With ωB97M-V/SMD//B3LYP-D4 with no outer waters, we obtain for [Ag(C3H4N2)2]+ in aqueous media (linear, singlet, ligand bound by 2 ring N, protonated at ring N ×2; ligand, in any protonation state: imidazole) an E_HOMO of -9.291 eV, an orbital energy of the possibly diffuse LUMO of 0.878 eV, a continuum solvation energy of -196.5 kJ/mol and a total dipole moment (COM origin) of 3.84 D.
Calculations on gaseous Zr(NH2)3 (name: triamidozirconium) with G0W0@ωB97X-D3(BJ)//ωB97X-D3(BJ) (remark: not checked against measurements) yield a binding energy of occupied level 7 counted down from the HOMO, degenerate levels counted once of 25.4 eV, a binding energy of occupied level 8 counted down from the HOMO, degenerate levels counted once of 35.1 eV and a binding energy of occupied level 9 counted down from the HOMO, degenerate levels counted once of 36.0 eV.
With HSE06 on r2SCAN geometries, we obtain for an O atom (bonded to 1 In and 2 Ga; 2.99 Å from the defect) at interstitial H (charge -1; as a hydroxyl; nearest metals Ga at 2.5 Å, Ga at 2.5 Å, Ga at 2.7 Å, Ga at 2.9 Å and Zn at 2.9 Å) in amorphous In-Ga-Zn oxide (In:Ga:Zn = 1:4:1) (remark: such values missed their lab check; a learned potential made the glass; metals trap two of the electrons, and in HSE06 such forms are almost never as stable as charge +1; includes a lasting rearrangement of the glass) an electric quadrupole coupling constant C_Q of the O-17 nucleus of 4.50 MHz.
With HSEsol, we obtain for an yttrium–hydrogen defect pair (Y(Hf)–H(i)) in monoclinic hafnium(IV) oxide (space group P21/c) (minimum-energy configuration at every charge state) (remark: the pair may not be bound; not checked against measurements) a trap level Et − Ev (0/2−) of 4.35 eV, a dε(0/-2)/dP, referenced to the VBM of 21 meV/GPa and a pressure coefficient of the energy separation from the (0/-2) level up to the CBM of -9 meV/GPa.
Calculations on an antimony-on-lead substitution (SbPb) in galena (lead monosulfide) (chemical potentials referenced to the elemental phases) with hybrid DFT (HSE06) (remark: not checked against measurements) yield a formation energy with the Fermi level at midgap of 0.90 eV, a lowest-formation-energy charge state at midgap of 1 e and an energy of formation for net charge +1 with the electron chemical potential at the VBM of 0.50 eV.
Calculations on the band of the symmetric C-H stretch of CH3 bonded to Si (3 modes per cell) at the reacting site after the step SiMe3(NMe2) → SiMe3* + NMe2* on bare h-La2O3(0001) (1.2 nm² supercell) with r2SCAN+rVV10 (remark: such values missed their lab check in r2SCAN+rVV10; the product may have lower forms) yield an intensity-weighted harmonic frequency ΣI_iω_i/ΣI_i of 2981 1/cm, an anharmonicity-corrected wavenumber (Morse model) of 2852 1/cm and a harmonic frequency of the deuterated isotopologue (D replacing H) of 2144 1/cm.
With DFT-PBEsol, we obtain for a single W adatom on Cu(111) with Cr in a quarter of its top layer (remark: functionals disagree on its spin; the added element's arrangement is assumed) a ΔEex (exchange with a surface atom) of -1.176 eV.
With RPBE//rev-vdW-DF2, we obtain for the reaction Co(iPr-dad)2(g) + 4 SiH3Cl(g) → CoSi2(s) + 2 CH3CCH(g) + 2 SiCl2(g) + 3 C2H4(g) + 4 HCN(g) + 10 H2(g) (iPr-dad: 1,4-diisopropyl-1,4-diazabutadiene) (remark: this method missed its lab check, putting depositions too far uphill) a ΔEel for the reaction of 11.70 eV, a Gibbs free energy change at 200 °C for gaseous reactants and products each at 1 bar of -1.29 eV, a Gibbs free energy change at 300 °C for gaseous reactants and products each at 1 bar of -3.59 eV and a Gibbs free energy change at 400 °C for gaseous reactants and products each at 1 bar of -5.91 eV.
With HSE06 ΔSCF on r2SCAN+rVV10 geometries, we obtain for a C atom (in a molecule with no bond to the surface; bonded to 3 H and C; one of 6 alike) of intact adsorbed Mo(NtBu)2(NMe2)2 on (0001) surface of β-Si3N4 with NH2 and NH coverages of 6.0 and 6.0 nm⁻² (coverage = 0.67/nm2) (remark: its lab check passed, but had no case like this) an EB(C 1s) (adsorbate-free surface E_vac = 0, calibrated to one experimental line) of 289.49 eV.
Calculations on a recoiling O atom in InGaZnO4 (layered, Ga/Zn-ordered structure, axes b < a < c, bonded to 2 Ga and 2 Zn, 182-atom cell at 0 K, kicked along [1 -0.3 -0.75], 42° from pointing at a bonded neighbour, on a line that passes 0.3 Å from the O atom 2.6 Å ahead, one trajectory after a recoil of 24.8 eV) with HSE06 on r2SCAN geometries (remark: not checked against measurements; may be off, as a trajectory didn't conserve energy well; may depend on the k-points and the cell's size) yield a trajectory's peak potential energy above that of the defect-free crystal of 17.12 eV.
With LAK on r2SCAN geometries, we obtain for a metal with a share of the trapped electrons at an O vacancy holding one H (charge -1; with two electrons trapped on metals) in amorphous In-Ga-Zn oxide (In:Ga:Zn = 3:1:2) (remark: such values missed their lab check, which had only other elements; a learned potential made the glass; most sites may ionize in a larger cell; some sites aren't minima in HSE06; some sites include a lasting rearrangement of the glass; most sites are probably less stable than at charge +1) a mean ¹¹⁵In abs(C_Q), 4 sites bonded to 4 O and 1 H of 269 MHz and an average absolute ¹¹⁵In quadrupole coupling constant C_Q for the 7 sites where In is bonded to 5 O of 245 MHz.
With hybrid DFT (HSE06), we obtain for a germanium–lithium defect pair (GeGa–LiGa) in gallium mononitride (charge +1, spin 1, about C1 symmetry, nucleus: Ge with 4 N at 1.83 to 1.90 Å, part of the defect, 3.87 Å from the atom with the most spin) (remark: the isotropic part lacks core polarization) a principal HFCC A(⁷³Ge), smallest in magnitude of 0.29 MHz, a ⁷³Ge A-tensor principal component (second largest in magnitude) of 0.39 MHz and a principal ⁷³Ge HFCC of greatest magnitude of 0.43 MHz.
With PBEsol on HSE06 geometries, we obtain for a zirconium–hydrogen defect pair (Zr(Y)–H(i)) in cubic yttrium sesquioxide (space group Ia-3) (charge -1, spin 1/2, on the Y site with 6 O at a mean 2.28 Å, about C1 symmetry, nucleus: Zr with 6 O at 2.15 to 2.26 Å, part of the defect and with the most spin) (remark: not checked against measurements) a quadrupole interaction constant eQV_zz/h for zirconium-91 of -34.2 MHz.
Calculations on the reaction Ge-Ge + H2S → Ge-SH + H-Ge of one molecule with one Ge-Ge bond in GeSe in non-crystalline form (selected typical bond: 2.72 Å, target Ge coordination: 2 Se and 1 Ge, leaving Ge coordination: 2 Se and 2 Ge, angles to the bond at the leaving atom: 114°, 115°, 127°) with r2SCAN+rVV10 (remark: this method missed its lab check on reaction energies; a learned potential made the glass; other bonds change too; includes a lasting rearrangement of the glass) yield a ΔrE relative to the infinitely separated molecule and glass, negative if exoergic of 0.57 eV.
With r2SCAN+rVV10, we obtain for a free-standing (100) film of 6 cation layers cut from antipolar orthorhombic (Pbca) Hf0.5Zr0.5O2 (indexed on a 10.0 × 5.2 × 5.1 Å cell, Hf and Zr in alternate planes, with 3 H2O taken up on each face per 27 Å² cell) (remark: not checked against measurements) a cation Bader charge averaged over cation layer 1 on both sides (layer 1 = outermost) of 2.68 e, a cation Bader charge averaged over cation layer 2 on both sides (layer 1 = outermost) of 2.67 e and a cation Bader charge averaged over cation layer 3 on both sides (layer 1 = outermost) of 2.67 e.
With LC-ωPBE-D3(BJ)/SMD//B3LYP-D4, we obtain for HF-induced Sc–O bond scission in Sc(OH)2(H2O)-OSi(OH)3 (a cluster representing scandium silicate) in water (pathway other than the lowest located, new ligand first coordinates at the metal center, 3 additional waters treated explicitly, 1 molar etchant) (remark: this method missed its lab check; the metal has fewer neighbors than in many solids, so may react far more easily than its film; the metal may hold too few waters; ωB97M-V's barriers on metals are below measured ones; forms with a further bridge, which can be much lower, were left out) an activation free energy at 25 °C (largest rise from the reactants or any earlier minimum) of 49.5 kJ/mol.
With TASK on r2SCAN geometries, we obtain for ZnTe (F-43m) with Cu on 6.25% of the Zn sites (1.1×10²¹ cm⁻³) (periodic array of neutral dopants, at the undoped r2SCAN+rVV10 lattice, no spin-orbit coupling) (remark: not checked against measurements) a depth of the Fermi level below the VBM (pristine host, same hole density, compensating jellium) of 0.257 eV.
Calculations on one HF molecule in Si40O70 model of amorphous SiOₓ with x = 1.75 with PBE0-D3(BJ) on r2SCAN+rVV10 geometries (remark: not checked against measurements; the glass is a bond-switching model) yield a ΔE_sol (free gas → lowest-energy site, negative if exothermic, median over 5 cells) of -0.42 eV.
With DFT-PBEsol, we obtain for Zn_4/(2×1)-O/W(110) (θ_O = 0.5 ML, O at 3-fold hollow sites) (lowest total energy among the structures sampled, no cluster-surface reaction) (remark: the same calculation in r2SCAN+rVV10 missed its lab check; a larger cell may hold a lower, longer shape; the flat form isn't level) an energy per atom to break the cluster up completely into isolated adatoms on the surface of 0.13 eV, an adatom detachment energy (one atom, final state an isolated adatom) of -0.18 eV, a formation energy per atom relative to the bulk metal of 0.38 eV, an average energy per atom needed to remove all atoms of the cluster from the surface to vacuum as free atoms of 1.20 eV and a fragmentation energy into adsorbed clusters of 2 and 2 atoms of -0.14 eV.
With LAK ΔSCF on r2SCAN geometries, we obtain for an O atom (neighbours Zn at 1.93 Å (which has 4 O), In at 2.05 Å (5 O), In at 2.13 Å (6 O); 3.23 Å from the defect) at an O vacancy (charge +2; the missing O was bonded to 3 Zn; nearest metals Zn at 2.1 Å, Zn at 2.2 Å, Zn at 2.8 Å, Zn at 2.8 Å and Zn at 3.2 Å) in amorphous In-Zn oxide (In:Zn = 1:2) (remark: not checked against measurements; a learned potential made the glass; without the cell's charged background, about 0.2 eV higher per unit of positive charge) a ΔEB(O 1s) with respect to the pristine-film O average of -0.89 eV.
With a collision-limit estimate on ωB97M-V//PBE0-D3(BJ) with Lindemann falloff, we obtain for the gas-phase reaction CH3CH2N(CH3)CH3 → N(CH3)2 + C2H5 (remark: not checked against measurements) a lg(k_upper / s⁻¹) at 300 °C, 100 Pa of N2 of -9.0.
With r2SCAN+rVV10, we obtain for the band of the antisymmetric C-H stretch of CH3 bonded to Si (6 modes per cell) at the reacting site after the step O-H* + SiMe3(NMe2) → O-SiMe3* + HNMe2 on Ge(100)-(2×1), with one OH and one H on each dimer, and every OH on the same side of the row (1.3 nm² cell) (remark: not checked against measurements; the product may have lower forms) an integrated IR absorption intensity per cell, polarised along the surface normal of 21 km/mol.
Calculations on arsenic on a titanium site at an I2-type (0001) stacking fault in hexagonal titanium (space group P63/mmc) with DFT (r2SCAN) (remark: this method probably overstates the magnetism) yield a m_As at the fault-plane nearest site of 0.00 μ_B.
With rev-vdW-DF2, we obtain for the transition state for diffusion of O into the Ru/Si-terminated CsCl-type RuSi(110) surface (9.6 atoms of O per nm² adsorbed (7 per cell), weakest-bound atom between its most favourable site at most 2.15 Å below the surface and its most favourable site 2.15–4.3 Å below, the others remaining on the surface) (remark: the layer reconstructs the surface, and other reconstructions may be lower; a whole plane shifted sideways, so it may depend on the slab's size; the saddle leads to a state with another adatom moved) a largest atomic displacement in the host lattice caused by all the cell's oxygen atoms together of 1.51 Å and a lattice distortion energy of the host per cell, induced by all O atoms together of 7.05 eV.
Calculations on Mo(CH2CHCHCH2)3(ads) → Mo(CH2CHCHCH2)2(ads) + CH2CHCHCH2(ads) on O-covered Mo(110), initial O coverage 11.4 atoms nm⁻² (1.75 nm² surface supercell) with harmonic transition-state theory on rev-vdW-DF2 (remark: this method missed its lab check on clean surfaces' barriers; the layer has a lower arrangement that the search missed; the barrier may be far too high, as the path may not begin at the reactant's lowest pose; the layer rearranges into a higher form than its reference, and a lower one may exist; only an estimate, as no saddle converged; may be too fast, as any rise to the separated fragments isn't counted) yield a log10 of the forward rate constant in s⁻¹ at 200 °C of -8.4, a log10 of the forward rate constant in s⁻¹ at 300 °C of -4.5 and a log10 of the forward rate constant in s⁻¹ at 400 °C of -1.8.
With HSE06 ΔSCF on r2SCAN geometries, we obtain for an aluminum–oxygen defect pair (AlSi–ON) in orthorhombic disilicon dinitride oxide (space group Cmc21) (charge 0, atom: O with 2 Si at 1.72 to 1.73 Å and 1 Al at 1.88 Å, part of the defect) (remark: such values missed their lab check) an O 1s core-level shift (CLS) referenced to the ideal bulk crystal of 1.77 eV.
With r2SCAN+rVV10, we obtain for a 6-atom Sb cluster on monolayer 1T-PtSe2 (lowest form found, unreacted with the surface) (remark: this method missed its lab check) an average energy per atom needed to remove all atoms of the cluster from the surface to vacuum as free atoms of 2.39 eV, a fragmentation energy into adsorbed clusters of 4 and 2 atoms of 1.33 eV and a fragmentation energy into adsorbed clusters of 3 and 3 atoms of 2.17 eV.
Calculations on the reaction C=C + HCl → C(Cl)-CH of one molecule with one C=C bond in hydrogenated amorphous carbon (a-C:H, 36 at.% H, C96H54 cell) (at one 1.34 Å bond picked for a low transition state, with the attacked C bonded to 3 C, and the double bond's other C to 1 H and 2 C at angles of 119° and 126° to the bond, at the transition state) with r2SCAN+rVV10 (remark: the glass is a bond-switching model) yield a partial-Hessian imaginary frequency (remaining host atoms fixed) of 388 1/cm, a distance from the attacked C to the double bond's other C of 1.45 Å, a C···Cl separation of the attacked centre and the guest molecule's Cl of 2.90 Å, a Cl(molecule)–H(transferred) distance of 2.10 Å and a distance from the double bond's other C to the transferred H of 1.13 Å.
With transition-state theory with Eckart tunneling on PW6B95-D3(BJ)//ωB97X-D3(BJ), we obtain for the reaction MoO2Cl2 + CH3C(O)OH → MoO2(CH3C(O)O)Cl + HCl in the gas phase (remark: the same calculation in ωB97M-V missed its lab check on rates) a log₁₀ of the second-order rate constant (cm³ molecule⁻¹ s⁻¹) in the infinite-pressure limit at 100 °C of -18.4, a log₁₀ of the second-order rate constant (cm³ molecule⁻¹ s⁻¹) in the infinite-pressure limit at 200 °C of -17.7, a log₁₀ of the second-order rate constant (cm³ molecule⁻¹ s⁻¹) in the infinite-pressure limit at 300 °C of -17.2 and a log₁₀ of the second-order rate constant (cm³ molecule⁻¹ s⁻¹) in the infinite-pressure limit at 400 °C of -16.8.
Calculations on a Zn atom (neighbours O at 1.92, 1.95 and 1.96 Å; H at 1.57 Å; nearest metal Zn at 2.93 Å; 1.57 Å from the defect) at interstitial H (charge -1; as H on metal; nearest metals Zn at 1.6 Å, Zn at 1.7 Å, Zn at 2.8 Å, Zn at 3.1 Å and Zn at 3.2 Å) in Ga-Zn-O in the amorphous phase (Ga:Zn at. ratio 1:5) with LAK on r2SCAN geometries (remark: such values missed their lab check; a learned potential made the glass; usually not the lowest form at this charge; includes a lasting rearrangement of the glass) yield a nuclear quadrupole coupling constant C_Q of ⁶⁷Zn of -14.4 MHz and an EFG asymmetry parameter η of 0.39.
Calculations on an O atom (bonded to 4 In; 3.49 Å from the defect) at interstitial H (charge -1; as a hydroxyl; nearest metals In at 2.8 Å, In at 2.9 Å, Ga at 2.9 Å, In at 3.0 Å and In at 3.1 Å) in amorphous In-Ga oxide (In:Ga = 2:1) with LAK on r2SCAN geometries (remark: such values missed their lab check; a learned potential made the glass; metals trap two of the electrons, and in HSE06 such forms are almost never as stable as charge +1; includes a lasting rearrangement of the glass; the sign means little, as η is near 1) yield an electric quadrupole coupling constant C_Q of the O-17 nucleus of 1.60 MHz.
With optB86b-vdW, we obtain for an antiparallel bilayer of GaSe-type InTe in AbbA AccA stacking (stacking sequence read from the bottom up, capital letters denote anions) (remark: not checked against measurements; sensitive to the choice of valence shells) a total energy relative to AbbA BaaB stacking of 105.77 meV per unit cell and a vertical distance between the nearest atomic planes of adjacent layers of 4.119 Å.